Computed values

Compound; Space group; System; Functional; Remark; Result
Ti5Ge3; P6_3/mcm; elements: metals; r²SCAN; -; lowest formation energy of an AB + BA antisite defect pair 4.16 eV
ScHfCo6B4; Pmmm; -; r²SCAN; the magnetic order is undecided; "largest site-resolved magnetic moment 0.48 Bohr magnetons; net magnetization 0.02 T; abs(P(EF)) 4 %; E(lowest non-FM order) − E(FM) 2 meV per magnetic atom"
Bi8Sc7Ir(BO3)16; R-3; -; r²SCAN; -; formation energy from the elements -2.5 eV/atom
Al4Sn3Ta3S20; P1; -; r²SCAN; -; bulk modulus B0 20 GPa